compound	symmetry	system	theory	result
KNaPuCl6	Cm, #8	-	HSE06	largest single-site spin moment (m_max) 4.245 Bohr magnetons
Pb7STe6	C2/m	+1% biaxial strain in the (001) plane	PBEsol	volume per atom 32.5 A^3/atom
Ti2HfVN4	R3m, #160	+1.5% equibiaxial strain in (0001)	PBEsol	electronic density of states near the Fermi level (within about 0.2 eV) 0.498 states/eV per atom; E_strained − E_unstrained 6.709 meV/atom; mean in-plane normal stress in the tension-positive convention 7.561 GPa
VSn	P213	-	PBEsol	bulk modulus K 135 GPa